{"compound": "Si5C4Ge", "space_group": "R3m", "method": "DFT (PBE)", "remark": "doubtful: it includes the strain energy of another functional's geometry", "E_f [eV per atom]": -0.01}
{"compound": "MoCo3GeSi3", "space_group": "R3", "method": "DFT-LDA", "E_f [eV per atom]": -0.35}
{"compound": "NbW", "space_group": "R-3m", "method": "r2SCAN meta-GGA", "E_f [eV per atom]": 0.39}
{"compound": "Cs2TeBrF6", "space_group": "Fm-3m", "method": "SevenNet-0 (machine-learned potential)", "E_f [eV per atom]": -2.14}